BEEF-vdW run on Al4NP3 (R3m), (11-20) surface, 5.5 Å film finished: calculated band gap = 0.71 eV